Simulation summary

Task: estimate the r2SCAN+rVV10 result for a van der Waals stack of 3 MoSe2 monolayers in an AbA–CaC–AbA arrangement (stacking read from the bottom up, capitals denote anions, perpendicular displacement field D/ε0, positive from bottom to top, ions clamped, steps taken as upper minus lower vacuum with the bare field's potential drop subtracted) (remark: not checked against measurements).
Answer: electrostatic potential difference at -2 V/nm (above minus below, excluding the applied field's own drop) -3347.3 mV, electrostatic potential difference at -1 V/nm (above minus below, excluding the applied field's own drop) -1673.5 mV, electrostatic potential difference at -0.4 V/nm (above minus below, excluding the applied field's own drop) -669.4 mV, electrostatic potential difference at 0 V/nm (above minus below, excluding the applied field's own drop) 0.0 mV, electrostatic potential difference at 0.4 V/nm (above minus below, excluding the applied field's own drop) 669.4 mV and electrostatic potential difference at 1 V/nm (above minus below, excluding the applied field's own drop) 1673.5 mV

Q: What does DFT (LDA) give for an α-In2Se3-type monolayer of In2Se3 in its polar form (the polar form is taken with its fourfold metal below and sixfold above, in an applied vertical field D/ε0, positive upward, atoms held fixed, steps are vacuum above minus below, without the applied field's own drop) (remark: not checked against measurements)?
A: The electrostatic potential difference at -2 V/nm (above minus below, excluding the applied field's own drop) is -2959.0 mV, the electrostatic potential difference at -1 V/nm (above minus below, excluding the applied field's own drop) is -2111.5 mV, the electrostatic potential difference at -0.4 V/nm (above minus below, excluding the applied field's own drop) is -1602.6 mV, the electrostatic potential difference at 0 V/nm (above minus below, excluding the applied field's own drop) is -1263.5 mV, the electrostatic potential difference at 0.4 V/nm (above minus below, excluding the applied field's own drop) is -924.2 mV and the electrostatic potential difference at 1 V/nm (above minus below, excluding the applied field's own drop) is -415.0 mV.